Computed values

HSE06 gives ordered AgSn0.25Ge0.75PH3I2Br (#1) a mass density of 3.62 g/cm³ and a decomposition energy ΔEd (compound minus competing phases) of 1 meV atom⁻¹.
r2SCAN predicts that chalcopyrite-type BeSiP2 has a mass density of 2.46 g/cm³, a decomposition energy ΔEd (compound minus competing phases) of -153 meV atom⁻¹ and a crystal binding energy relative to isolated atoms of 4.26 eV/atom.
r2SCAN+rVV10 predicts that La5Te3 (P63/mcm) has a mass density of 6.96 g/cm³, a decomposition energy ΔEd (compound minus competing phases) of 45 meV atom⁻¹, a crystal binding energy relative to isolated atoms of 4.90 eV/atom and a N(EF) of 0.58 per eV per atom.
r2SCAN gives Ni8Zn3Ga3Sn10 (#3) a mass density of 8.20 g/cm³, a decomposition energy ΔEd (compound minus competing phases) of 111 meV atom⁻¹, a crystal binding energy relative to isolated atoms of 3.55 eV/atom and a N(EF) of 0.35 per eV per atom.
r2SCAN gives Mn4AlSi3N8 (#81) a mass density of 4.32 g/cm³, a crystal binding energy relative to isolated atoms of 5.31 eV/atom and a N(EF) of 0.311 per eV per atom.
r2SCAN+rVV10 gives Ga3AsS3 (Pmn21) a mass density of 4.18 g/cm³, a decomposition energy ΔEd (compound minus competing phases) of 31 meV atom⁻¹ and a crystal binding energy relative to isolated atoms of 3.73 eV/atom.
r2SCAN gives Mg26SiTe27 (#160) a mass density of 3.75 g/cm³, a decomposition energy ΔEd (compound minus competing phases) of 36 meV atom⁻¹ and a crystal binding energy relative to isolated atoms of 3.04 eV/atom.
r2SCAN gives YIn3Se6 (#146) a mass density of 5.65 g/cm³, a decomposition energy ΔEd (compound minus competing phases) of 68 meV atom⁻¹ and a crystal binding energy relative to isolated atoms of 3.65 eV/atom.
r2SCAN+rVV10 predicts that NaLi2Mg6Ga3Te12 (P1) has a mass density of 4.20 g/cm³, a decomposition energy ΔEd (compound minus competing phases) of 76 meV atom⁻¹ and a crystal binding energy relative to isolated atoms of 3.06 eV/atom.
r2SCAN predicts that Nd3Cu3Sb4 (I-43d) has a mass density of 7.96 g/cm³ and a decomposition energy ΔEd (compound minus competing phases) of 0 meV atom⁻¹.
r2SCAN predicts that Sc2CuSi (#26) has a mass density of 4.14 g/cm³, a decomposition energy ΔEd (compound minus competing phases) of 42 meV atom⁻¹, a crystal binding energy relative to isolated atoms of 4.72 eV/atom and a N(EF) of 0.61 per eV per atom.
r2SCAN predicts that Hf18C12Te5 (#189) has a mass density of 11.86 g/cm³, a decomposition energy ΔEd (compound minus competing phases) of 59 meV atom⁻¹, a crystal binding energy relative to isolated atoms of 7.15 eV/atom and a N(EF) of 0.23 per eV per atom.